compound; space group; system; theory; result
CuZnVO4; R3; -; r2SCAN+U; energy relative to competing phases 20 meV atom⁻¹
Lu2Mo4O15; #14; -; r2SCAN; "a-axis lattice thermal conductivity at 300 K (r2SCAN, phonon BTE) 1.30 W/(m K); b-axis lattice thermal conductivity at 300 K from the Boltzmann transport equation with r2SCAN 1.37 W/(m K); lattice thermal conductivity along the c axis at 300 K (BTE, r2SCAN) 1.03 W/(m K); phonon mean free path at 50% cumulative lattice thermal conductivity at 300 K (BTE, r2SCAN) 14.6 nm; isotope-pure κph at T = 300 K, averaged over directions (BTE, r2SCAN) 1.23 W/(m K); four-phonon scattering rate of heat-carrying phonons normalized to their total rate at 300 K (Boltzmann equation, r2SCAN functional) 31.3 %"
Rb2SnCl2F2; Pnma; -; r2SCAN; ε∞ (r2SCAN) 2.67
Ge2SeS; #11; carriers: electrons; HSE06; "min[E_CB2(k) − E_CB1(k)] for k near the CBM (HSE06, up to 5 eV) 0.02 eV; limited electron m*_DOS (HSE06) 0.61 m₀"
Ba2ZnSe3; Pnma; temperature: 300, bands: hse06, carriers: holes, doping: 19; strained cells' levels (r2SCAN, without spin-orbit coupling); DP constant for holes 0.8 eV
ScTi2B4C; #194; -; phonons alone in r2SCAN, at 300 K; mean free path of conduction electrons at 300 K with the r2SCAN meta-GGA 16.2 nm
InBi; Fm-3m; -; r2SCAN; net magnetization 0.0 μB per atom
TiNiPd2; Cmcm; -; r2SCAN; "r.m.s. velocity on the Fermi surface 3.06 10⁵ m/s; Drude plasma frequency for E ∥ a 2.12 eV; plasma frequency ωp along b 1.93 eV; intraband plasma frequency for c-axis polarisation 2.36 eV"
CsGe8H; #11; -; HSE06; theoretical band gap Eg 0.7 eV
Ba2ZrTe2Se2; #55; temperature: 900, bands: hse06, carriers: electrons, doping: 19; perturbation theory (r2SCAN); ε∞ used in AMSET 7.6
LaTaO4; C2/c; -; r2SCAN; net magnetization 0.0 μB per atom
Na5Cu3Ti4O12; #12; -; r2SCANh; average volume per atom 11 Å3/atom